With ωB97M-V//ωB97X-D3(BJ), we obtain for gaseous Bi(NMe2)2 (name: bis(dimethylamido)bismuth) an energy change on structural relaxation of the cation after vertical ionization of -0.53 eV and an energy change of the anion on relaxation from the neutral geometry of -0.37 eV.

Calculations on gaseous GaCl3(PMe3) (name: trichloro(trimethylphosphine)gallium) with ωB97M-V//ωB97X-D3(BJ) yield an energy change on structural relaxation of the cation after vertical ionization of -0.80 eV.

Calculations on gaseous PH(NH2) (name: amidohydridophosphorus) with ωB97M-V//ωB97X-D3(BJ) (remark: a structure keeps a stray imaginary mode) yield an energy change on structural relaxation of the cation after vertical ionization of -0.18 eV.

With ωB97M-V//ωB97X-D3(BJ), we obtain for gaseous RuCl (name: ruthenium monochloride) an energy change on structural relaxation of the cation after vertical ionization of -0.11 eV.

With ωB97M-V//ωB97X-D3(BJ), we obtain for gaseous Nb(NH2)2 (name: diamidoniobium) an energy change on structural relaxation of the cation after vertical ionization of -0.38 eV and an energy change of the anion on relaxation from the neutral geometry of -0.06 eV.

With ωB97M-V//ωB97X-D3(BJ), we obtain for gaseous SrF2 (name: strontium difluoride) an energy change on structural relaxation of the cation after vertical ionization of -1.05 eV and an energy change of the anion on relaxation from the neutral geometry of -0.06 eV.

With ωB97M-V//ωB97X-D3(BJ), we obtain for gaseous In(SiH3)3 (name: tris(silyl)indium) an energy change on structural relaxation of the cation after vertical ionization of -0.91 eV and an energy change of the anion on relaxation from the neutral geometry of -0.28 eV.

Calculations on gaseous GeMe(OH)3 (name: trihydroxy(methyl)germane) with ωB97M-V//ωB97X-D3(BJ) yield an energy change on structural relaxation of the cation after vertical ionization of -0.76 eV.

Calculations on gaseous YI2(OH) (name: hydroxodiiodoyttrium) with ωB97M-V//ωB97X-D3(BJ) yield a ΔE_relax (cation, neutral geometry → rearranged cation geometry) of -0.90 eV and an energy change of the anion on relaxation from the neutral geometry of -0.14 eV.

With ωB97M-V//ωB97X-D3(BJ), we obtain for gaseous WOCl2 (name: dichlorooxotungsten) (remark: a ground state's spin is unsure) an energy change on structural relaxation of the cation after vertical ionization of -0.30 eV and an energy change of the anion on relaxation from the neutral geometry of -0.05 eV.

Calculations on gaseous TiCpCl3 (name: trichloro(cyclopentadienyl)titanium) with ωB97M-V//ωB97X-D3(BJ) yield an energy change on structural relaxation of the cation after vertical ionization of -0.37 eV and an energy change of the anion on relaxation from the neutral geometry of -0.49 eV.

Calculations on gaseous MePO3H2 (name: methylphosphonic acid) with ωB97M-V//ωB97X-D3(BJ) yield an energy change on structural relaxation of the cation after vertical ionization of -0.83 eV.